Calculated properties

Within DFT (PBEsol), Li2CuRh3S6 (No. 148) is found to have a bulk modulus B of 95 GPa.

Within RPA@r2SCAN, Li2CuP (F-43m) is found to have an enthalpy of formation of -0.57 eV atom⁻¹.

Within PET-OMat-S (machine-learned potential), Sc2RuPt (P4/mmm) (remark: without LO-TO splitting) is found to have a maximum zone-center phonon frequency (no LO-TO splitting) of 312 cm⁻¹.

Within hybrid DFT (HSE06), SrRu2O6 (No. 162) is found to have a volume of 13.6 Å³/atom.

Ba2Zn4AlGaIn2 (No. 38) was studied in DFT (r2SCAN), where its enthalpy of formation equals -0.34 eV atom⁻¹.

Within HISS, Mg5PdZn (No. 123) (remark: without LO-TO splitting) is found to have a maximum zone-center phonon frequency (no LO-TO splitting) of 288 cm⁻¹.

Within DFT-LDA, Pb2NiF6 (No. 147) is found to have an electron band mass of 2.53 m₀.

Within hybrid DFT (HSE06), BaCu2GeS3Se (No. 1) (-2% equibiaxial strain in (100)) is found to have a theoretical smallest valence-to-conduction band gap at the same k-point of 1.777 eV.

Within rev-vdW-DF2, Ti3Pt3Ge2C (No. 119) is found to have an enthalpy of formation of -0.37 eV atom⁻¹.

Within TPSS, Nb3VW2 (P3m1) (remark: doubtful: it includes the strain energy of another functional's geometry) is found to have a mixing energy relative to V2W and Nb2W in the P-3m1 structure of 29.61 meV/atom.

Within hybrid DFT (HSE06), MgTiCu4 (Cmmm) (on the lattice of MgTiAu4) (remark: without LO-TO splitting) is found to have a maximum zone-center phonon frequency (no LO-TO splitting) of 214 cm⁻¹.

Within PET-OMat-S (machine-learned potential), Y3Ni2Au (No. 123) is found to have a c44 of 31.28 GPa, a Poisson's ratio νH in the Hill approximation of 0.329, a polycrystalline longitudinal elastic wave velocity vl of 4.055 km/s, a polycrystalline transverse sound velocity of 2.049 km/s and a Debye temperature from elastic wave velocities of 249.4 K.